{"compound": "Ti4TaAg3Al2", "space_group": "P4mm", "method": "SCAN", "remark": "doubtful: it includes the strain energy of another functional's geometry", "formation energy [eV per atom]": -0.12}
{"compound": "ScPdIn2", "space_group": "P4/mmm", "method": "vdW-DF3-opt1", "remark": "doubtful", "density of states within about 0.2 eV of the Fermi level [states/eV per atom]": 0.703}
{"compound": "PbTi2SnO6", "space_group": "R3m", "method": "r²SCAN", "remark": "doubtful: the cells may differ in a second way, such as a distortion that only some of them made, so their differences needn't come from the stated change; without LO-TO splitting", "highest zone-center phonon [cm⁻¹]": 805}
{"compound": "CN4Si2", "space_group": "No. 41", "system": "applied [001]–[100] shear of +2.25%", "method": "HSE06", "calculated band gap [eV]": 5.77}
{"compound": "AlKSeTe", "space_group": "No. 24", "method": "HSE06", "calculated smallest direct gap [eV]": 3.407}
{"compound": "Mn2Ni9Pt", "space_group": "No. 164", "method": "PBEsol+DMFT", "largest lasting moment of a d shell in the paramagnet [μB]": 3.638, "largest instantaneous moment of a d shell [μB]": 3.775}
{"compound": "AuCu4In3", "space_group": "No. 25", "method": "HISS+SOC", "volume [Å³ per atom]": 18.4}
{"compound": "Ruddlesden-Popper Ba2SnO4", "space_group": "I4/mmm", "system": "+1.5% shear strain between [001] and [100]", "method": "rigid-ion Morse (force field)", "energy relative to the unstrained cell [meV/atom]": 0.351, "shear stress [GPa]": 0.458}
{"compound": "Cu3KO2", "space_group": "No. 164", "method": "r²SCAN", "formation energy [eV per atom]": -0.78}
{"compound": "AgInS2", "space_group": "No. 31", "method": "LAK", "remark": "doubtful: it includes the strain energy of another functional's geometry", "formation energy [eV per atom]": -0.63}
{"compound": "Ti3NbPd8", "space_group": "Immm", "method": "WC", "density of states within about 0.4 eV of the Fermi level [states/eV per atom]": 0.589}
{"compound": "Mg2Se3S", "space_group": "Pm", "method": "HSE06", "electron effective mass [electron masses]": 0.21}
{"compound": "AlAs3Ga2In2P2", "space_group": "No. 8", "method": "PBEsol", "remark": "doubtful", "mean electronic relative permittivity": 12.16, "long-wavelength refractive index (mean over directions)": 3.487}
{"compound": "AgBaBiSr", "space_group": "No. 216", "method": "r²SCAN", "remark": "doubtful: the gap is so narrow that the bands may be inverted", "electron effective mass [electron masses]": 0.14}
{"compound": "PdPtScZn", "space_group": "No. 119", "method": "MACE-MPA-0 (machine-learned potential)", "lowest optical phonon at the zone centre (negative if imaginary) [cm⁻¹]": 98.11}
{"compound": "D022-GaMn3", "system": "-2% strain applied along the [001] axis", "method": "r²SCAN", "lowest optical phonon at the zone centre (negative if imaginary) [cm⁻¹]": 185.8}